Calculated properties

Al$_{6}$Ba$_{5}$ (P-6m2), rubidium incorporated on the barium sublattice (5-fold site), 1 of 15 replaced by r²SCAN+D3(BJ) → density of states N(E) averaged over approximately E$_{F}$ ± 0.4 eV 0.608 states/eV per atom
ZrV2O7 (Pa-3), Ti substituting for V, 1 in 8 by PBEsol → net spin magnetic moment per cell 1.001 Bohr magnetons, maximum local spin moment 0.143 Bohr magnetons
Al$_{3}$Y$_{9}$N$_{2}$ (P-3m1), neutral aluminum antisite on the nitrogen site, vs. pure elements, 28 atoms/cell by HSE06 (remark: doubtful: it includes the strain energy of another functional's geometry) → formation energy 7.23 eV
InAlSbAs (P3m1), (11-20) surface, 13.0 Å film by HISS → calculated bandgap 1.65 eV
PtCoO$_{4}$ (I4$_{1}$md), iron incorporated on the cobalt sublattice, 1 of 4 replaced by mBEEF → density of states N(E) averaged over approximately E$_{F}$ ± 0.4 eV 0.457 states/eV per atom, DOS spin polarization near E$_{F}$ -20.01 %, net spin magnetic moment per cell 8.371 Bohr magnetons, maximum local spin moment 3.785 Bohr magnetons
PdIr$_{2}$Y$_{4}$ (R-3m), (10-11) facet, film thickness 12.3 Å by r²SCAN-L → density of states N(E) averaged over approximately E$_{F}$ ± 0.2 eV 0.714 states/eV per atom
Ba2OsHO6 (Cm), neutral O vacancy (site 4 of 5), 30-atom cell by r2SCAN (remark: not the ground state; doubtful) → maximum local spin moment 1.180 Bohr magnetons
Co3Ga4 (R-3m), (0001) surface, 12.8 Å film by LDA → density of states N(E) averaged over approximately E$_{F}$ ± 0.2 eV 0.657 states/eV per atom
AgScSr$_{2}$Te$_{4}$ (P2/m) by HSE06 → bulk elastic modulus 43 GPa
Al$_{5}$AgNi$_{4}$ (P4/mmm), (110) facet, film thickness 6.1 Å by PBEsol → work function Φ 4.75 eV
MnAu4Ag (P4/mmm), (101) surface, 9.4 Å film by PBEsol (remark: not the ground state) → specific surface energy 1.43 J/m2
MgSbSe$_{2}$Br (C2/m), (100) facet, film thickness 13.0 Å by PBEsol → EA 4.48 eV
AlGa$_{6}$As$_{5}$Sb$_{2}$ (I-4m2), neutral arsenic antisite on the antimony site, vs. pure elements, 28 atoms/cell by PBEsol → formation energy -0.61 eV
W$_{2}$Te$_{5}$Se (P1) by r²SCAN+rVV10 → heat of formation 0.01 eV per atom
Nb$_{2}$ZrHf$_{3}$N$_{6}$ (P-6m2), neutral hafnium antisite on the zirconium site, vs. pure elements, 48 atoms/cell by r²SCAN+SOC → formation energy 0.15 eV
In$_{6}$Al$_{2}$Pd$_{2}$Ce (C2/m) by r2SCAN → calculated bandgap 0.00 eV
Pb3SSeTe (P3m1) by r2SCAN → a 4.405 Å, c-axis lattice parameter 21.55 Å
ZnNiCaSr (R3m), (11-20) facet, film thickness 8.3 Å by PBEsol (remark: doubtful) → density of states N(E) averaged over approximately E$_{F}$ ± 0.2 eV 0.575 states/eV per atom
ZrSe5 (Cmcm) by rev-vdW-DF2 → heat of formation -0.71 eV per atom
WMn2Si (Fm-3m) by PBEsol → Poisson's ratio ν$_{H}$ in the Hill approximation 0.294, v$_{L}$ (polycrystal) 6.555 km/s, transverse wave speed c$_{T}$ in a polycrystalline solid 3.542 km/s, Debye temperature derived from elastic moduli 517.3 K
Zn$_{5}$Pd$_{4}$Zr (P4/mmm), neutral vacancy on the palladium sublattice (next to 5 Pd, 8 Zn and 1 Zr), vs. pure elements, 40 atoms/cell by HSE06 (remark: doubtful: it includes the strain energy of another functional's geometry) → formation energy 1.75 eV
Mo$_{3}$NbS$_{4}$Se$_{4}$ (Pmm2), iodine incorporated on the sulfur sublattice (next to 3 Mo), 1 of 16 replaced by vdW-DF2 → density of states N(E) averaged over approximately E$_{F}$ ± 0.4 eV 0.285 states/eV per atom
Zr$_{2}$MgN$_{3}$ (Pnma), copper incorporated on the magnesium sublattice, 1 of 8 replaced by r2SCAN → a 6.416 Å, b 4.529 Å, c-axis lattice parameter 9.578 Å, mean distance between the dopant and its 6 nearest neighbours 2.384 Å, ΔV/V (per-atom volumes) 0.216 %
V$_{2}$TiZrSi$_{8}$ (P1), neutral nitrogen in an interstitial position, 36 atoms per supercell by HISS → density of states N(E) averaged over approximately E$_{F}$ ± 0.4 eV 0.284 states/eV per atom
Mn$_{8}$Ta$_{3}$Ti (P3m1), neutral vacancy on the manganese sublattice (site 1 of 4), 36 atoms per supercell by PBEsol → mean outward relaxation of the nearest neighbours around the defect -0.077 Å, greatest distance moved by any host atom 0.082 Å
BaSr2Ag12 (Fmmm) by MACE-MPA-0 (machine-learned potential) → bulk elastic modulus 42 GPa
Ti3MoCu2 (P4/mmm) by PBEsol → bulk elastic modulus 152 GPa
CdHg4SeTe4 (Imm2) by PET-OMAD-S+D3(BJ) (machine-learned potential) (remark: without LO-TO splitting) → ω$_{max}$(Γ) 164 1/cm
2H-TaSe2 (P63/mmc), Ru substituting for Ta, 1 in 8 by HSE06+D3(BJ) (remark: doubtful: the cells may be in different spin or electronic states, so their differences needn't come from the stated change) → density of states N(E) averaged over approximately E$_{F}$ ± 0.4 eV 0.155 states/eV per atom, DOS spin polarization near E$_{F}$ -32.44 %, net spin magnetic moment per cell 4.44 Bohr magnetons, maximum local spin moment 0.521 Bohr magnetons
IrNaS$_{2}$ (P-3m1), (10-10) facet, film thickness 9.4 Å by r2SCAN → EA 4.48 eV
PdTi (P4/mmm), (110) facet, film thickness 21.7 Å by PBEsol → work function Φ 4.20 eV
spinel ZnGa2O4 (Fd-3m), Ge substituting for Zn, 1 in 4 by r²SCAN+rVV10 → ΔE$_{sub}$ 3.07 eV